Calculated properties

compound  theory  work of separation [J/m²]  shortest distance across [Å]  contact potential [eV]
cubic SrPd2 (111) covered by fcc Pt (100), lattice match 4  r2SCAN+rVV10  2.94  2.65  2.94